Calculated properties

r2SCAN+SOC predicts that a (110)-oriented surface of Sc-Ru-Rh compound Sc₅Ru₄Rh [P4/mmm, #123] (9.0 Å thick film) has an electron work function of 4.0 eV.
DFT-r2SCAN gives a thin (010)-oriented layer of calcium silver germanide CaAgGe₂ (slab thickness of about 8 Å, indexed in the ordered cell, Ag atoms nearest the surface replaced with Au) an electron work function of 4.1 eV.
DFT-HSE06 gives a thin (110)-oriented layer of Sc-Pt-Ga-Al compound ScPtGaAl (thickness ≈ 12 Å, indices referred to the ordered cell) an electron work function of 3.4 eV.
r2SCAN+D3(BJ)-ATM gives Ti₃SiC(001) [Pnma, #62] (11.8 Å thick film) an electron work function of 4.0 eV.
DFT-PBEsol predicts that a thin (100)-oriented layer of In-Sn-Bi compound InSnBi (roughly 9 Å in thickness, outermost In sites occupied by Tl) has an electron work function of 4.0 eV.
DFT-r2SCAN predicts that uranium nitride chloride(100) [P4/nmm, #129] (15.3 Å thick film) (remark: doubtful) has an electron work function of 3.4 eV.
DFT-r2SCAN predicts that a (100)-oriented surface of Pt-Pd-Zn compound PtPd₈Zn₂ [C2/m, #12] (13.4 Å thick film) has an electron work function of 4.6 eV.
DFT-PBEsol predicts that a (010)-oriented surface of Au-Zn-Al compound Au₅Zn₂Al₂ [C2/m, #12] (8.7 Å thick film) has an electron work function of 4.8 eV.
MS0 predicts that a (110)-oriented surface of Ti-W-Ru compound Ti₂WRu [P4/mmm, #123] (4.3 Å thick film) has an electron work function of 4.1 eV.
DFT-HSE06 predicts that a (100)-oriented surface of niobium vanadium silicide Nb₂VSi₂ [P4/mbm, #127] (13.0 Å thick film) has an electron work function of 4.1 eV.
r2SCAN+D3(BJ) predicts that the (110) surface of ScZrRuAg [P4mm] (6.7 Å film) has an electron work function of 3.9 eV.
DFT-r2SCAN gives a (101)-oriented surface of calcium lanthanum cobalt germanide CaLaCo₄Ge₄ [P4/mmm, #123] (11.1 Å thick film) an electron work function of 4.4 eV.
HISS+SOC gives the (001) surface of Sc2Zr2N3 [C2/m] (10.9 Å film) an electron work function of 3.5 eV.
DFT-PBEsol gives a (110)-oriented surface of zirconium cobalt nickel antimonide Zr₂CoNiSb₂ [I4̄2d, #122] (6.4 Å thick film) an electron work function of 4.1 eV.
HSE12 gives the (101) surface of Sc5RhGa4 [P4/mmm] (12.9 Å film) an electron work function of 3.4 eV.
rVV10 gives a 2D sheet of tungsten rhenium sulfide WReS₄ [Pmmn, #59] (2-layer) an electron work function of 4.5 eV.